Computed values

Compound  Space group  Theory  Mean first-shell distance at the K site [Å]
KH3NBr  P21  GGA-PBEsol  2.776